KIBr6 (space group P-1), neutral H interstitial, 24-atom cell by LDA (remark: doubtful) => calculated largest energy gap near the Fermi level 0.620 eV
Sr3SiO (space group Imma), Sb substituting for Si, 1 in 8 by r2SCAN (remark: doubtful) => total spin magnetic moment of the cell 0.250 Bohr magnetons, maximum site-projected spin moment 0.006 Bohr magnetons
Sc₆IrAs₂ (scandium iridium arsenide) (space group P6̄2m), (101̄0) facet, 12.6 Å slab by PBEsol => mean density of states in a window of roughly ±0.2 eV centred on E_F 1.174 states/eV per atom
LiAg₃Ru₂O₆ (lithium silver ruthenium oxide) (space group C2/m), (010) facet, 13.3 Å slab by HSE12 => maximum site-projected spin moment 1.371 Bohr magnetons
Mg₃ZnAl₃Ge₂ (magnesium zinc aluminum germanide) (space group P6̄2m) by PBEsol => volume 17.9 Å³/atom
intermetallic Cu₄Zn₅ (space group I4/mmm) by r2SCAN => mean density of states in a window of roughly ±0.4 eV centred on E_F 0.227 states/eV per atom
intermetallic Fe₂Al, film, in (0001) orientation,, ≈10-Å-thick layer, film plane {111} in the underlying cubic frame, outermost Fe exchanged for Co by WC => magnetization M 1.25 μB/atom
Pt2Te3 (space group C2/m) by PBEsol => mean density of states in a window of roughly ±0.4 eV centred on E_F 0.337 states/eV per atom
chalcopyrite MgSiP₂, magnesium-site calcium, substitution level 1/10 by r2SCAN => substitution energy E_sub -0.32 eV
BaSr (space group I41/amd), (110) surface, 10.1 Å film by HSE06 => calculated bandgap 0.00 eV
intermetallic LaY₅Al₄ (space group P4/mmm) by MGGAC => mean density of states in a window of roughly ±0.2 eV centred on E_F 0.540 states/eV per atom
intermetallic TiCu₂Al (space group Fm3̄m), aluminum-site manganese, substitution level 1/8 by PBEsol => unit-cell parameter a 5.954 Å, avg. dopant–NN distance (8 neighbors) 2.588 Å, per-atom volume change ΔV/V_0 -0.162 %
intermetallic HfPd₅Al (space group P4/mmm), palladium-site gold (12-fold site), substitution level 1/20 by WC (remark: doubtful: it includes the strain energy of another functional's geometry) => substitution energy E_sub 0.37 eV
Ba2AgSbO6 (space group I4/m), neutral O vacancy (5-fold site), 50-atom cell, from the pure elements by r2SCAN => energy of formation 1.39 eV
HfTiMo2N4 (space group C2/m), (010) surface, 7.2 Å film by r2SCAN => mean density of states in a window of roughly ±0.2 eV centred on E_F 0.490 states/eV per atom
PdAuSb₄ (palladium gold antimonide) (space group P4/mmm) by PBEsol => second-order elastic constant C33 119.5 GPa, second-order elastic constant C44 5.65 GPa, ν_H 0.445, v_L (polycrystal) 3.453 km s⁻¹, polycrystalline transverse sound velocity 1.091 km s⁻¹, Debye temperature derived from elastic moduli 127.3 K